{"formula": "TiZrHf2Cl16", "sg": "#1", "xc": "rev-vdW-DF2", "enthalpy of mixing ΔH_mix from the P-1 end members HfZrCl8 and HfTiCl8 [meV per atom]": 0.596}